Calculated properties

Q: What does GGA-PBE give for alpha-CoSO$_{4}$ (-2.4% (100) biaxial strain)?
A: The maximum site-projected spin moment is 2.498 μB, the strain energy is 4.789 meV/atom and the mean biaxial stress (tension positive) is -2.704 GPa.
When unstrained CoSO4 (CrVO4 type, Cmcm) is measured, the ordered moment is 3.3 μB (for Co).